First-principles data

We ran PBEsol ΔSCF on r2SCAN+rVV10 geometries on an O atom (in C2H3O2; bonded to C, and to Ta of the surface) of reacted acetic acid (split into C2H3O2 (on Ta) and H (on O)) on amorphous Ta2O5 bearing 4.7 OH groups per square nanometer (surface concentration Γ = 0.79 nm⁻²) (remark: its lab check passed, but had no case like this; one small patch, and a learned potential made the glass; the surface is metastable, as it has a lower form; other products may be lower) and found that its BE(O 1s) relative to E_vac of the surface prior to adsorption (single-line experimental calibration) is 536.46 eV and its XPS chemical shift of O 1s from the substrate component is 1.12 eV.

We ran HSE06 on r2SCAN geometries on an O atom (neighbours Zn at 1.96 Å (which has 4 O), Zn at 2.02 Å (3 O), Zn at 2.09 Å (4 O), In at 2.23 Å (6 O); 2.58 Å from the defect) at interstitial H (charge -1; as H on metal; nearest metals Zn at 1.6 Å, Zn at 1.7 Å, Zn at 2.7 Å, In at 2.9 Å and Zn at 3.2 Å) in a-In-Zn-O (cation ratio In:Zn = 1:3) (remark: such values missed their lab check; a learned potential made the glass; usually not the lowest form at this charge; includes a lasting rearrangement of the glass) and found that its ¹⁷O C_Q is 2.72 MHz and its electric field gradient asymmetry parameter is 0.53.

We ran rev-vdW-DF2 on the bond-breaking step that turns adsorbed Hf(NH3)Br3 into adsorbed Hf(NH2)Br3 plus hydrogen adatom on Hf/N-terminated HfN(100) (remark: this method missed its lab check; the barrier may be too low, as DFT didn't follow the whole path) and found that its activation energy from the adsorbed reactant is 0.30 eV.

When the reaction As-Se + HCl → As-Cl + H-Se of one molecule with one As-Se bond in amorphous As2Se3 (at one 2.41 Å bond picked as typical, with the attacked As bonded to 3 Se, and the leaving Se to 2 As at an angle of 93° to the bond) is calculated with PBE0-D3(BJ) on r2SCAN+rVV10 geometries (remark: not checked against measurements; a learned potential made the glass), the energy of the molecular precursor state relative to the gas-phase molecule plus the empty glass is 0.89 eV.

When an O atom (bonded to 1 In and 2 Ga at 1.85 to 2.31 Å) in amorphous In-Ga-Zn-O (In:Ga:Zn = 3:2:1) (quenched sample no. 5, free of defects) is calculated with r2SCAN meta-GGA (remark: such values missed their lab check; a learned potential made the glass; the sign means little, as η is near 1), the ¹⁷O C_Q is -3.88 MHz and the electric field gradient asymmetry parameter is 0.99.

When the bond-breaking step that turns adsorbed TiI2 into adsorbed TiI plus iodine adatom on Si/Ti-terminated Ti5Si3(0001) is calculated with harmonic transition-state theory on optB88-vdW//rev-vdW-DF2 (remark: the same calculation in rev-vdW-DF2 missed its lab check on barriers), the log10 of the forward rate constant in s⁻¹ at 200 °C is 11.7, the log10 of the forward rate constant in s⁻¹ at 300 °C is 11.8 and the log10 of the forward rate constant in s⁻¹ at 400 °C is 11.9.

We ran binary-encounter-Bethe (BEB) theory on G0W0 levels//ωB97X-D3(BJ) on gaseous Si(vinyl)F3 (name: trifluoro(vinyl)silane) (remark: this method missed its lab check) and found that its total electron ionization (EI) cross-section maximum is 10.2 Å².

When the reaction Ti(N(CH3)2)2Cl2(g) + 2 Si3H8(g) → TiSi2(s) + 2 CH3NCH2(g) + 2 SiH3Cl(g) + 2 H2(g) + 2 SiH4(g) is calculated with ωB97M-V with measured sublimation enthalpies and rev-vdW-DF2's formation energy of the solid (remark: this method missed its lab check), the reaction enthalpy at 298 K is 0.85 eV.

When the reaction [GaBr2(H2O)4]⁺ (octahedral, singlet) → [GaBr2(H2O)3]⁺ (trigonal bipyramidal, singlet) in water (any H2O consumed or released counted as liquid water) is calculated with LC-ωPBE-D3(BJ)/SMD//B3LYP-D4 with no outer waters (remark: not checked against measurements), the ΔG° at 25 °C is 0.2 kJ mol⁻¹.

When the recoil ejection of SiH2 from the surface of modified H:Si(110), 1 ML H on top Si sites plus 1.6 H per nm² (COM kick to SiH2 along the outward normal, 2 Si-Si bonds to slab, group's Si at depth 1.30 Å from topmost atom, A_cell = 1.25 nm², T = 0 K) is calculated with r2SCAN molecular dynamics (remark: this method missed its lab check on differences between elements' cohesive energies; the threshold for a recoil of one of its atoms alone could be quite different), the minimum recoil kinetic energy needed to escape the surface is 6.66 eV and the threshold recoil energy divided by the unrelaxed removal energy is 1.26.

When 2H-stacked MoS2 (P63/mmc) in which germanium substitutes for 2.08% of the sulfur atoms (impurity density 7.7×10²⁰ cm⁻³) (layered bulk, neutral dopants in a periodic supercell, undoped r2SCAN+rVV10 lattice parameters, without SOC) is calculated with HSE06 on r2SCAN+rVV10 geometries (remark: not checked against measurements), the normalised unfolded VB group velocity vs. the undoped VB, at the one-hole-per-dopant Fermi level is 0.69, the spectral weight retained by the unfolded valence band at the level one hole per dopant would reach is 57 %, the Ge-projected weight of the valence band at the energy reached by one hole per dopant is 5.8 % and the share of the band on the replaced atom before doping, valence band, at the level that one hole per dopant would reach is 0.7 %.

We ran HSE06 hybrid DFT on a Si vacancy near the interface of HfO2/SiO2 on Si(001) (1.7 Å into the Si from interface 1, the upper (001) face of Si against SiO2, at a site bonded to 4 Si) (remark: one site in one model; one charge is only metastable; a nearby site is lower; a lower state of another sort isn't counted; the defect moves or rebonds away from this site; includes a wider rearrangement of the stack; this method missed its lab check) and found that its unrelaxed charge transition level (+2 → +1, initial-state geometry) with respect to the valence band top of Si is 0.17 eV, its Franck-Condon shift in the final state of the +2 → +1 charge transition is 0.21 eV and its ΔQ = (Σ m_i ΔR_i²)^½ between charge states +2 and +1 is 2.4 amu^½ Å.

We ran r2SCAN meta-GGA on antipolar orthorhombic Pbca Hf0.5Zr0.5O2 with a europium cation fraction of 12.5% and a compensating oxygen-vacancy concentration of 3.12% of O sites (fully relaxed, single Hf14Zr14Eu4O62 SQS) (remark: not checked against measurements) and found that its energy relative to the polar o-phase (Pca2_1) is 0.4 meV per formula unit.

We ran r2SCAN meta-GGA on CuBe (space group Pm-3m, cubic) (pure shear stress on the (112) plane in the [-1-11] direction) (remark: the structure may change to another form before the highest stress) and found that its interatomic distance of the Cu-Cu neighbours stretched most by the load at 31.5% strain in shear is 3.232 Å and its interatomic distance of the Cu-Cu neighbours stretched most by the load at 35% strain in shear is 3.284 Å.

We ran TASK on interstitial O near the HfO2/Si(001) interface (0.7 Å into the Si from interface 1, the upper (001) face of Si against HfO2, bonded to 2 Hf + 1 Si at charge 0, bonded to 3 Hf at charge -2) (remark: one site in one model; a metastable level in HSE06; includes a wider rearrangement of the stack; its rebonding leaves an atom further out short of a bond; not converged with the cell's size; its depth differs with its charge; the same calculation in HSE06 missed its lab check) and found that its trap energy E_T − E_V for the -1/-2 transition, referenced to the Si valence band is 0.12 eV.

We ran HSE06 ΔSCF on r2SCAN+rVV10 geometries on a surface Si atom (bonded to 3 N and H; 0.4 Å below the adsorbate-free surface's top heavy atom) beside intact adsorbed B2H6 on bare β-Si3N4(0001) (coverage 0.67 per nm²) (remark: its lab check passed, but had no case like this; the surface is metastable, as it has a lower form; at best metastable, as a reacted form is lower) and found that its BE(Si 2p3/2) relative to E_vac of the surface prior to adsorption (single-line experimental calibration) is 107.25 eV and its XPS chemical shift of Si 2p3/2 from the substrate component is 0.44 eV.